crystal  space group  case  functional  result
2H-SnS2  P-3m1  -3% biaxial strain in the (0001) plane  PBE+rVV10L  effective mass of electrons 0.42 mₑ
Mg₃ZnO₄  Pm-3m, no. 221  -3% biaxial strain in the (001) plane  rigid-ion Morse (force field)  E_strain 20.08 meV atom⁻¹; direction-averaged in-plane stress σip (positive for tension) -12.32 GPa
Cd₃PbF₈  Pm-3m, no. 221  -  DFT-PBE  ΔHf -2.2 eV atom⁻¹
HfVNbN₃  I4mm, no. 107  -  DFT-PBEsol  ΔHf -1.4 eV atom⁻¹